Simulation summary

With GGA-PBEsol, we obtain for CaCuOS (space group P63mc) a bulk elastic modulus of 79 GPa. With r²SCAN-L, we obtain for C4OSn5 (space group Immm, no. 71) a density of states N(E) averaged over approximately E_F ± 0.2 eV of 0.143 states/eV per atom. With HSE, we obtain for Ge3PbTe4 (space group R3m, no. 160) a volume of 30.4 Å³/atom. With PET-OMat-S (machine-learned potential), we obtain for C5Si3TaW (space group P3m1, no. 156) a Hill-averaged shear modulus G_H of 75.58 GPa, a VRH Young's modulus of 201.8 GPa, a C11 of 356.9 GPa, a C12 of 101.4 GPa, a C13 of 126.3 GPa and a C33 of 428.9 GPa. With DFT-LDA, we obtain for CdZrSi2O7 (space group C2) a hole conductivity effective mass (directional harmonic mean) of 2.671 m_0. With r²SCAN, we obtain for LaMg5Sr4 (space group P4/mmm, no. 123) an enthalpy of formation of -0.06 eV per atom. Calculations on La2NiSnO6 (space group P4/mmm) (at 3 GPa) with r²SCAN yield a magnetization M of 0.20 μ_B/atom. Calculations on W2RuAg (space group P4/mmm) with GGA-PBEsol yield a minimum optical phonon frequency ω_min at the Γ point (imaginary modes negative) of 98.75 cm-1.